DFT results

orthorhombic Hf4C3S (Cmmm) by r²SCAN -> density 11.95 g/cm³, mean distance to the nearest neighbour 2.323 Å, lattice constant a 6.814 Å, lattice constant b 9.542 Å, lattice constant c 3.343 Å, mean distance from the S site to its 6 nearest neighbours 2.517 Å
SbB3N4 (Amm2) by r²SCAN -> density 3.517 g/cm³, mean distance to the nearest neighbour 1.492 Å, lattice constant a 2.616 Å, lattice constant b 7.057 Å, lattice constant c 10.75 Å, mean distance from the Sb site to its 4 nearest neighbours 2.345 Å
hexagonal Re3Fe (P6_3/mmc) by PBEsol -> density 18.96 g/cm³, mean distance to the nearest neighbour 2.649 Å, lattice constant a 5.367 Å, lattice constant c 4.314 Å, mean distance from the Re site to its 12 nearest neighbours 2.671 Å
In2AlAs3 (P-3m1) by PBEsol -> density 6.317 g/cm³, mean distance to the nearest neighbour 2.726 Å, lattice constant a 3.899 Å, lattice constant c 9.610 Å, mean distance from the As site to its 8 nearest neighbours 2.996 Å
orthorhombic Ru4Co2MnNi (Amm2) by r²SCAN (remark: doubtful) -> density 10.62 g/cm³, mean distance to the nearest neighbour 2.556 Å, lattice constant a 4.195 Å, lattice constant b 5.370 Å, lattice constant c 8.830 Å, mean distance from the Mn site to its 12 nearest neighbours 2.607 Å
monoclinic Ge2BiSc3Te8 (Pm) by r²SCAN+rVV10 -> density 5.894 g/cm³, mean distance to the nearest neighbour 2.877 Å, lattice constant a 7.211 Å, lattice constant b 4.134 Å, lattice constant c 14.47 Å, β of the conventional cell 99.45 °
cubic MgTe (Fm-3m), +1% uniaxial strain along [001] by HSE06 -> density 4.825 g/cm³, mean distance to the nearest neighbour 2.956 Å, shortest distance from Te to its first shell of neighbours 2.956 Å, longest distance from Te to its first shell of neighbours 2.992 Å, mean transverse strain -0.215 % [experimental value: unstrained MgTe (phase not stated): density 3.86 g/cm³ (hexagonal)]
rhombohedral HfTaCr2C4 (R-3m) by PBEsol -> density 10.63 g/cm³, mean distance to the nearest neighbour 2.124 Å, lattice constant a 3.089 Å, lattice constant c 29.00 Å, mean distance from the Hf site to its 6 nearest neighbours 2.247 Å